First-principles data

| formula | system | theory | remark | core-level C 1s binding-energy shift (relative to C bonded to 3 H and N in gaseous HNMe2) [eV] |
|---|---|---|---|---|
| clean α-Al2O3(0001) | C atom (bonded to 3 H and N; one of 2 alike) of intact adsorbed HNMe2, adsorbate coverage of 0.73 per nm² | HSE06 ΔSCF on r2SCAN+rVV10 geometries | not checked against measurements | 0.33 |